| compound | case | functional | remark | result |
|---|---|---|---|---|
| single tantalum adatom on suspended monolayer GaSe without defects | - | HSE06+rVV10 on r2SCAN+rVV10 geometries | the same calculation in r2SCAN+rVV10 missed its lab check; the highest hop lies on one face, not in the crossing | relative energy of the permeation transition state (reference: isolated atom) -1.21 eV |
| clean Rh(111) | C atom (in C5H5; bonded to H and 2 C, and to Rh of the surface; one of 5 alike) of reacted MgCp2 (split into C5H5Mg (on Rh) and C5H5 (on Rh)), surface coverage 1.01 nm⁻² | r2SCAN+rVV10 | other products may be lower | C–H bond length 1.08 Å; d_min(C–C) 1.43 Å; largest bonded C–C distance 1.47 Å; r(C_ads–Rh_surf) 2.17 Å; vertical offset Δz from the highest non-H atom of the pre-adsorption surface 2.2 Å |
| amorphous SiO2 with 4.1 OH per nm² | band of the O-H stretch of hydrogen-bonded OH bonded to Si (the lower in wavenumber of 2 such; one mode per cell) at the reacting site before the step O-H* + SiH3(NiPr2) → O-SiH3* + HNiPr2, 1.5 nm² cell | r2SCAN+rVV10 | not checked against measurements; one small patch, and a learned potential made the glass | integrated IR absorption intensity per cell, polarised along the surface normal 30 km/mol |
| isolated neutral Kr–Zr atom pair | state: lowest found, energy reference: free atoms | scalar-relativistic r2SCAN | not checked against measurements; r2SCAN's free Zr atom has a configuration that isn't the lowest in CCSD(T) | E_int at R = 1.6 Å 20.74 eV; E_int at R = 1.8 Å 10.04 eV; E_int at R = 2 Å 4.767 eV; E_int at R = 2.2 Å 2.204 eV; E_int at R = 2.4 Å 0.927 eV; E_int at R = 2.6 Å 0.352 eV |
| the reaction COH* → OH* + C* on Ru(10-15) | - | rev-vdW-DF2 | - | length of the breaking C-O bond in the transition state 1.79 Å; magnitude of the imaginary frequency at the transition state in the rigid-slab approximation 357 cm⁻¹; Bader charge on the adsorbate in the transition state (net) -0.82 e; E_ZPE(TS) − E_ZPE(IS) -0.03 eV |
| gaseous Mo(allyl)(CO)2 | name: (allyl)dicarbonylmolybdenum | r2SCAN-D4//ωB97X-D3(BJ) | not checked against measurements | vertical electron detachment energy of the anion 2.12 eV |
| Al,Ti-codoped polar orthorhombic (Pca2_1) HfO2 with Al on 6.25% and Ti on 3.12% of the cation sites and compensating vacancies on 1.56% of the O sites | fully relaxed, single Hf29Al2TiO63 SQS | r2SCAN | - | mean static dielectric constant at fixed strain 25.0; static dielectric constant for E ∥ a (long axis), clamped cell 19.5; low-frequency dielectric constant along [010], clamped cell 25.9; static dielectric constant along the polar c axis at fixed strain 29.7 |
| an adatom of Cl on free-standing monolayer GeS (puckered) | - | rev-vdW-DF2 | - | stable charge state at midgap Fermi level -1 e |
| isolated slab with 8 metal-atom layers built from bulk ferroelectric Pca21 ZrO2 in the (110) orientation | polar direction c, surface excess of 3 O per 37 Å² on each side, as peroxo species | r2SCAN+rVV10 | not checked against measurements | mean effective coordination number CN_eff for cation plane 1 from the top surface and its counterpart from the bottom surface 6.7; mean effective coordination number CN_eff for cation plane 2 from the top surface and its counterpart from the bottom surface 6.9; mean effective coordination number CN_eff for cation plane 3 from the top surface and its counterpart from the bottom surface 6.8; mean effective coordination number CN_eff for cation plane 4 from the top surface and its counterpart from the bottom surface 6.7 |
| the gas-phase dissociative ionization e⁻ + Co(MeCp)(CO) → Co(CO)⁺ + MeCp + 2 e⁻ | - | ωB97M-V//ωB97X-D3(BJ) | not checked against measurements | Eth (thermochemical, 0 K) 10.35 eV |
| amorphous In-Ga-Zn oxide (In:Ga:Zn = 2:1:2) | Zn atom (bonded to 5 O; 2.58 Å from the defect) at an O vacancy holding two H (charge +2; as one H on metal and a hydroxyl; the missing O was bonded to 3 In and 1 Ga; nearest metals Ga at 1.8 Å, In at 2.3 Å, In at 2.5 Å, In at 2.5 Å and Ga at 3.6 Å) | HSE06 on r2SCAN geometries | such values missed their lab check; a learned potential made the glass; the sign means little, as η is near 1 | nuclear quadrupole coupling constant C_Q of ⁶⁷Zn -16.1 MHz |
| c-Ge (Fd-3m) at a substitutional In doping level of 8.1×10²⁰ cm⁻³ (atomic fraction 1.85%) | neutral dopants in a periodic supercell, undoped r2SCAN lattice parameters, without SOC, CBM taken at L | TASK on r2SCAN geometries | the same calculation in HSE06 missed its lab check; the band edge that is followed isn't the host's outermost in this method | calculated Eg(doped) − Eg(undoped), taken between host-like band edges -0.118 eV |